Calculated properties

PBEsol run on ThCo2Ge2 (P4/nmm, No. 129), spin polarisation off finished: mean density of states in a window of roughly ±0.2 eV centred on E_F = 0.915 states/eV per atom, E − E(FM start) = 1.28 meV per Co atom
PBE run on Zr2Ag (I4/mmm, No. 139), at a pressure of 1.5 GPa finished: mean density of states in a window of roughly ±0.2 eV centred on E_F = 0.663 states/eV per atom, average electron speed at the Fermi level = 4.104 10⁵ m/s
PBE run on Ni3Cu3Sn2 (Pmm2, No. 25), at a pressure of 6 GPa finished: mean density of states in a window of roughly ±0.2 eV centred on E_F = 0.510 states/eV per atom
r2SCAN run on Ga2PAs (R-3m, No. 166), in the Al2PAs lattice finished: mean density of states in a window of roughly ±0.2 eV centred on E_F = 0.429 states/eV per atom, average electron speed at the Fermi level = 8.414 10⁵ m/s
vdW-DF run on Pt2Al (P63/mmc, No. 194) finished: mean density of states in a window of roughly ±0.2 eV centred on E_F = 0.298 states/eV per atom
r2SCAN run on Nb2RuFe (P4/mmm, No. 123) finished: mean density of states in a window of roughly ±0.2 eV centred on E_F = 0.680 states/eV per atom, average electron speed at the Fermi level = 3.558 10⁵ m/s, degree of spin polarisation around E_F = 28.73 %, max. atomic spin moment m_s = 2.020 Bohr magnetons
revPBE run on HgAlO2 (R-3m, No. 166) finished: mean density of states in a window of roughly ±0.2 eV centred on E_F = 0.372 states/eV per atom, average electron speed at the Fermi level = 3.614 10⁵ m/s
r2SCAN run on TaSi (P63/mmc), at 3 GPa finished: mean density of states in a window of roughly ±0.2 eV centred on E_F = 0.766 states/eV per atom
PBE run on IrNiCu4Ga4 (P4mm) finished: mean density of states in a window of roughly ±0.2 eV centred on E_F = 0.421 states/eV per atom
PBE run on Al3PSb2 (I4/mmm, No. 139) finished: mean density of states in a window of roughly ±0.2 eV centred on E_F = 0.458 states/eV per atom
PBE run on Ni, [110] axis strained uniaxially by -2.25% finished: mean density of states in a window of roughly ±0.2 eV centred on E_F = 1.662 states/eV per atom, average electron speed at the Fermi level = 2.872 10⁵ m/s, degree of spin polarisation around E_F = -79.51 %, max. atomic spin moment m_s = 0.671 Bohr magnetons, energy relative to the unstrained structure = 5.662 meV per atom, uniaxial stress (tension positive) = -6.814 GPa [experiment: unstrained Ni (fcc, Fm-3m): ordered moment 0.6 μB (for Ni, 0 K, neutron diffraction)]
rev-vdW-DF2 run on NbSeTe (P-6m2) finished: mean density of states in a window of roughly ±0.2 eV centred on E_F = 1.097 states/eV per atom
PBE run on TaRu2Al (P4/mmm), +5.4% shear strain between [100] and [001] finished: mean density of states in a window of roughly ±0.2 eV centred on E_F = 0.251 states/eV per atom, average electron speed at the Fermi level = 4.339 10⁵ m/s, energy relative to the unstrained structure = 14.62 meV per atom, shear stress τ = 5.809 GPa
PBE run on PbVO2Se (P4/mmm, No. 123) finished: mean density of states in a window of roughly ±0.2 eV centred on E_F = 0.373 states/eV per atom, degree of spin polarisation around E_F = 89.17 %, max. atomic spin moment m_s = 1.143 Bohr magnetons
PBEsol run on SrCaAl4Si4 (P2/m, No. 10) (remark: doubtful) finished: mean density of states in a window of roughly ±0.2 eV centred on E_F = 0.116 states/eV per atom
PBE run on Sn4O5 (I4/m) finished: mean density of states in a window of roughly ±0.2 eV centred on E_F = 0.424 states/eV per atom
LDA run on WTiS2Te2 (P-6m2) finished: mean density of states in a window of roughly ±0.2 eV centred on E_F = 0.630 states/eV per atom, max. atomic spin moment m_s = 0.000 Bohr magnetons
LDA (VWN) run on NiCdBi8 (C222, No. 21) finished: mean density of states in a window of roughly ±0.2 eV centred on E_F = 0.549 states/eV per atom
r2SCAN run on CsCl-type CoSi (Pm-3m) finished: mean density of states in a window of roughly ±0.2 eV centred on E_F = 0.335 states/eV per atom, degree of spin polarisation around E_F = -45.19 %, max. atomic spin moment m_s = 0.953 Bohr magnetons, energy difference ΔE with respect to the P213 phase = 154.5 meV per atom
AM05 run on MoN (P63/mmc, No. 194) finished: mean density of states in a window of roughly ±0.2 eV centred on E_F = 0.371 states/eV per atom
optB86b-vdW run on ZrTaSiGe (Pmm2, No. 25) finished: mean density of states in a window of roughly ±0.2 eV centred on E_F = 0.438 states/eV per atom
AM05 run on Ca3Hg2 (P4/mbm, No. 127) finished: mean density of states in a window of roughly ±0.2 eV centred on E_F = 0.749 states/eV per atom
PBE run on Ag2Cu3AuSn2 (Pm, No. 6), +1% equibiaxial strain in (001), other strain components zero finished: mean density of states in a window of roughly ±0.2 eV centred on E_F = 0.294 states/eV per atom, energy relative to the unstrained structure = 2.459 meV per atom, mean in-plane stress σ_∥ (positive = tensile) = 2.185 GPa
r2SCAN run on Be2TaVC2 (P-6m2, No. 187), +1.5% equibiaxial strain in (10-10), other strain components zero finished: mean density of states in a window of roughly ±0.2 eV centred on E_F = 0.470 states/eV per atom
PBEsol run on ReSeTe (P-6m2, No. 187) finished: mean density of states in a window of roughly ±0.2 eV centred on E_F = 0.909 states/eV per atom, degree of spin polarisation around E_F = 11.13 %, max. atomic spin moment m_s = 0.342 Bohr magnetons
PW91+SOC run on LiPd2Zn (Fm-3m, No. 225) finished: mean density of states in a window of roughly ±0.2 eV centred on E_F = 0.181 states/eV per atom, average electron speed at the Fermi level = 10.04 10⁵ m/s
GFN1-xTB (tight binding) run on Ge3Si2C (P3m1, No. 156), biaxial ε_∥ = -1%, (0001) plane finished: mean density of states in a window of roughly ±0.2 eV centred on E_F = 0.096 states/eV per atom, energy relative to the unstrained structure = 2.000 meV per atom, mean in-plane stress σ_∥ (positive = tensile) = -1.620 GPa
PBEsol run on Y2NiAlO6 (R-3, No. 148) finished: mean density of states in a window of roughly ±0.2 eV centred on E_F = 0.339 states/eV per atom, degree of spin polarisation around E_F = 100 %, max. atomic spin moment m_s = 0.740 Bohr magnetons
r2SCAN run on PbBi2RuO6 (Pmm2), at 12 GPa finished: mean density of states in a window of roughly ±0.2 eV centred on E_F = 0.266 states/eV per atom
WC run on WHfO4 (Cmmm), -2.4% biaxial strain in the (001) plane finished: mean density of states in a window of roughly ±0.2 eV centred on E_F = 0.764 states/eV per atom
PBEsol run on HfZrCN (R3m, No. 160) finished: mean density of states in a window of roughly ±0.2 eV centred on E_F = 0.239 states/eV per atom, average electron speed at the Fermi level = 8.575 10⁵ m/s
RPBE run on CdCuO2 (P-4m2, No. 115) finished: mean density of states in a window of roughly ±0.2 eV centred on E_F = 0.330 states/eV per atom, average electron speed at the Fermi level = 3.722 10⁵ m/s